At the HSE06 hybrid DFT level, a slab model of the (100) surface of Au3BaGe (≈12-Å-thick layer with the outermost Au substituted by Ag, indices in the ordered crystal's lattice basis) shows an electronic DOS in a window of about ±0.2 eV centered on the Fermi energy of 0.401 states/eV per atom.

According to HSE06 hybrid DFT, yttrium at the molybdenum position (Y_Mo) (6-fold site) in Mo3B2 [P4/mbm] (1 in every 18 substituted) has an electronic DOS in a window of about ±0.4 eV centered on the Fermi energy of 0.369 states/eV per atom.

According to HSE06 hybrid DFT, iodine at the selenium position (I_Se) in a sheet of Ga2SeS (1 in every 8 substituted) (remark: doubtful) has an ionization potential (IP) of 4.70 eV.

According to HSE06 hybrid DFT, a slab model of the (110) surface of Ag3Y2Ba (≈8-Å-thick layer with the outermost Ba substituted by Eu, indices in the ordered crystal's lattice basis) has an electronic DOS in a window of about ±0.2 eV centered on the Fermi energy of 0.669 states/eV per atom, a spin polarization near EF of 8.01 % and a highest spin moment of any atom of 7.091 μ_B.